DFT results

Crystal, Space group, Case, Theory, Remark, Result
CsHfVO5, Pna21, -, r2SCAN, -, volume 17.5 Å³/atom
monoclinic CsGaSe2, C2/c, carriers: holes, "PBEsol, with the gap widened to HSE06's", -, optical dielectric constant ε∞ with the gap opened to match HSE06 3.9; static permittivity εs (HSE06-corrected band gap) 10.2
ReIrPt, Pnma, -, r2SCAN+rVV10, -, magnetic moment per atom 0.00 μB per atom
ZrTaRu2SbTe, P-4m2, (101) surface, r2SCAN, may be polar, E_surf 1.78 J m-2
orthorhombic yttrium hafnate, Ama2, -, HSE06, -, ε∞ 3.97; min ω_opt(Γ) 79 1/cm; ω_max(Γ) with LO–TO splitting 822 1/cm
orthorhombic AgTiRuO6(131), Cmmm, -, r2SCAN, -, vacuum work function 6.40 eV
monoclinic TmTi31C32, Cm, -, r2SCAN, -, volume 10.4 Å³/atom
Ba2InNbO6, Fm-3m, -, HSE06, -, calculated Eg^dir 5.17 eV
tetragonal MgGa2GeP4, I-4, -, r2SCAN+rVV10, -, theoretical density 3.57 g/cc; energy relative to competing phases 40 meV per atom; cohesive energy per atom 3.68 eV/atom
tetragonal Lu2ScSi2, P4/mbm, -, r2SCAN, -, ΔEf -0.79 eV/atom
monoclinic BaTi30Mo6N39, Cm, -, r2SCAN, -, theoretical density 5.76 g/cc; energy relative to competing phases 35 meV per atom; cohesive energy per atom 6.42 eV/atom; density of states at the Fermi energy 0.36 per eV per atom
orthorhombic Cs3InSb2, Ibam, -, r2SCAN+rVV10, -, volume 46.1 Å³/atom
orthorhombic Cu2CdSiSe2S2, Pmn2_1, -, r2SCAN+rVV10, -, elastic shear modulus 27 GPa; Young's modulus of elasticity 72 GPa
Ho6AsP4, Cmcm, -, r2SCAN, 4f moments left out, site magnetic moment (max.) 0.06 Bohr magnetons; μ_0M_s 0.00 T; magnitude of the spin polarisation P at the Fermi energy 0.00 %
Al2GeSiAs2O12, Cmm2, -, r2SCAN, -, r2SCAN electronic dielectric constant 3.71
TiSiAs, Pnma, -, r2SCAN, -, ΔEf -0.62 eV/atom